{"compound": "Ag4Al3GaTe8", "space_group": "Cm", "method": "hybrid DFT (HSE06)", "remark": "doubtful", "computed energy gap [eV]": 0.36}